Calculated properties

formula; symmetry; case; functional; remark; result
gaseous TaHCl2; -; name: dichlorohydridotantalum; binary-encounter-Bethe (BEB) theory on G0W0 levels//ωB97X-D3(BJ); not checked against measurements; "⟨σ_ion v⟩ for Maxwellian electrons at kT_e = 2 eV 5.3e-16 m³/s; ⟨σ_ion v⟩ for Maxwellian electrons at kT_e = 3 eV 3.6e-15 m³/s; ⟨σ_ion v⟩ for Maxwellian electrons at kT_e = 5 eV 2.1e-14 m³/s; ⟨σ_ion v⟩ for Maxwellian electrons at kT_e = 10 eV 9.9e-14 m³/s"
an extra Mo atom in amorphous Sc2O3; -; charge +3, mean over cells' lowest sites; r2SCAN; a learned potential made the glass; "Bader partial charge of molybdenum 1.91 e; net spin magnetization 3 Bohr magnetons"
N2H4 on Ru(0001) precovered with C6H10 (2,3-dimethylbutadiene) at 1.3 per nm²; -; 1.59 nm² cell, dmbd: 2,3-dimethylbutadiene; rev-vdW-DF2; -; "shortest N–Ru bond length between adsorbate and surface 2.19 Å; intra-adsorbate N–H bond length 1.03 Å; N–N bond length in the adsorbate 1.47 Å"
(10-14) surface of MnCl2; -; reaction Mn(acnac)* + Cl* → Mn vacancy + MnCl(acnac)(g) (acnac = 4-iminopent-2-en-2-olate) at a top Mn atom (originally bonded to 5 Cl), 1.58 nm² supercell; RPBE//r²SCAN+rVV10; not checked against measurements; ΔE_des of the etch product 0.37 eV
gas-phase ligand exchange Pt(MeCp)(CH3)3 + Al(C2H5)3 → Pt(C2H5)(MeCp)(CH3)2 + Al(C2H5)2(CH3); -; -; transition-state theory with Eckart tunneling on ωB97M-V//ωB97X-D3(BJ); "not checked against measurements; a lower saddle may exist"; "log10 k at 100 °C (high-pressure limit, k in cm³ molecule⁻¹ s⁻¹) -28.2; log10 k at 200 °C (high-pressure limit, k in cm³ molecule⁻¹ s⁻¹) -25.9; log10 k at 300 °C (high-pressure limit, k in cm³ molecule⁻¹ s⁻¹) -24.4; log10 k at 400 °C (high-pressure limit, k in cm³ molecule⁻¹ s⁻¹) -23.3"
4H-carborundum; P6_3mc, no. 186; As_Si-Sc_Si associate, 4H polytype, charge +1, spin 1/2, on the hexagonal site of Si and the quasi-cubic site of Si, about Cs symmetry, nucleus: Sc with 5 C at 2.09 to 2.89 Å, part of the defect, 2.16 Å from the atom with the most spin; r²SCAN on HSE06 geometries; not checked against measurements; eQV_zz/h at the ⁴⁵Sc nucleus 15.3 MHz
Si(100)-(2×1), with one OH and one H on each dimer, and every OH on the same side of the row; -; "Sn atom (in Cl3Sn; bonded to 3 Cl, and to Si of the surface) of reacted SnCl4 (split into Cl3Sn (on Si) and Cl (on Si)), coverage 0.85 per nm²"; r²SCAN ΔSCF on r²SCAN+rVV10 geometries; "not checked against measurements; the surface is metastable, as it has a lower form; other products may be lower; less sure, as electrons probably drifted into a level that the hole pulls down"; "Sn 3d5/2 BE shift from Sn with 4 bonded Cl neighbors in SnCl4 vapor -3.40 eV; core-hole screening part of the Sn 3d5/2 CLS relative to Sn coordinated to 4 Cl in an isolated SnCl4 molecule -1.96 eV"
amorphous In-Ga oxide (In:Ga = 2:1); -; "O atom (bonded to 2 In and 1 Ga; 3.29 Å from the defect) at an O vacancy (charge 0; the missing O was bonded to 3 In; nearest metals In at 1.7 Å, In at 2.0 Å, In at 2.2 Å, In at 3.2 Å and In at 3.3 Å)"; r2SCAN; "such values missed their lab check; a learned potential made the glass"; "¹⁷O NMR quadrupolar coupling parameter C_Q 5.33 MHz; η (EFG) 0.40"
monoclinic hafnium dioxide; P2_1/c, no. 14; S_O-Sn_Hf associate, charge -2, on the O site with 3 Hf at 2.04 to 2.14 Å, atom: Hf with 6 O at 2.08 to 2.29 Å and 1 S at 2.38 Å, 2.4 Å from the defect; r²SCAN ΔSCF; "such values missed their lab check, which had only other elements; the frozen core may make Hf's shifts 10 to 20% too large"; "ΔBE(Hf 4f) vs. defect-free bulk -0.80 eV; initial-state Hf 4f binding-energy shift with respect to the pristine crystal -0.51 eV; ΔEB(Hf 4f) due to final-state effects (vs. the pristine host) -0.29 eV"
gas-phase dissociative ionization e⁻ + SiCl3(OSiMe3) → SiCl3⁺ + OSiMe3 + 2 e⁻; -; -; CCSD(T)//ωB97X-D3(BJ); not checked against measurements; thermochemical threshold at 0 K 13.84 eV
protolytic cleavage of a ligand from Ta(CH3)3Cl2 by CH3C(O)OH yielding Ta(CH3C(O)O)(CH3)2Cl2 and CH4 in the gas phase; -; -; r²SCAN-D4//ωB97X-D3(BJ); the same calculation in ωB97M-V missed its lab check on transition metals' reaction enthalpies; ΔH_rxn at 298 K -159.8 kJ mol⁻¹
oxidative addition reaction Mo(C6H6)(CO)2 + HI → MoH(C6H6)I(CO)2 in the gas phase; -; -; r²SCAN-D4//ωB97X-D3(BJ); "the same calculation in ωB97M-V missed its lab check on transition metals' reaction enthalpies; the path may end in a higher isomer of the product"; ΔH_rxn at 298 K -185.0 kJ mol⁻¹